Simulation summary

MoRu (space group P-6m2), +2.4% biaxial strain in the (0001) plane by r2SCAN+SOC => DOS near EF (about ±0.2 eV) 1.029 states/eV per atom, avg. Fermi velocity vF 4.542 10⁵ m/s, E_strain 28.87 meV/atom, average of the two in-plane principal stresses (tension taken as positive) 12.42 GPa